First-principles data

Q: What does r2SCAN meta-GGA give for Rb2AuGaH6 [Cm]?
A: The formation energy is -0.25 eV/atom.

Q: What does r2SCAN meta-GGA give for C15 PuNi2?
A: The plasma frequency is 1.48 eV, the rms Fermi velocity is 1.75 ×10⁵ m/s and the resistivity times mean free path is 44.2 ×10⁻¹⁶ Ω m².

Task: estimate the r2SCAN meta-GGA result for La2IrAl3 [No. 194].
Answer: net spin moment (with spin-orbit coupling) 0.22 μB per formula unit

Q: What does r2SCAN meta-GGA give for ScNi5Al4 [P4/mmm]?
A: The width of hyperbolic range is 0.00 eV and the mean interband ε2 from 800 to 2500 nm is 23.

Q: What does r2SCAN+rVV10 give for the 119Sn Mössbauer spectrum of Al2SnOCl6 [P21/c]?
A: The isomer shift against CaSnO3 or SnO2 (Sn) is 4.05 mm/s, the quadrupole splitting (Sn) is 1.03 mm/s, the field gradient Vzz (Sn) is -12.0 ×10²¹ V/m² and the field gradient's asymmetry (Sn) is 0.46.

Task: estimate the r2SCAN meta-GGA result for Zn2Ga5 [No. 166].
Answer: nearest neighbours (Zn–Zn) 2.51 Å, nearest neighbours (Zn–Ga) 2.62 Å and nearest neighbours (Ga–Ga) 2.68 Å

Q: What does r2SCAN meta-GGA give for Hf3Zr4TaN8 [No. 166]?
A: The electrons per atom (filled shells, N 2p) is 4.1 and the band centre from the Fermi level (filled shells, N 2p) is -5.77 eV.

Task: estimate the r2SCAN meta-GGA result for magnesium hexafluorostannate (MgSnF6) [No. 148].
Answer: theoretical least direct gap slope with log volume -1.54 eV and hydrostatic bulk modulus 17.1 GPa